compound; space group; theory; result
B1 LaAs; -; r2SCAN; "shear modulus (Hill average) 43.86 GPa; Young's modulus (Hill average) 108.8 GPa; elastic constant C11 158.3 GPa; elastic constant C12 25.61 GPa; elastic constant C44 33.05 GPa; Poisson's ratio (Hill average) 0.240"
ordered K0.5Na0.5H; P4/mmm, #123; PBEsol; "shear modulus (Hill average) 13.82 GPa; Young's modulus (Hill average) 33.04 GPa; highest zone-centre vibration of the computed cell 812.9 cm⁻¹; Poisson's ratio (Hill average) 0.196; longitudinal speed of sound in a polycrystal 5.007 km/s; transverse speed of sound in a polycrystal 3.080 km/s"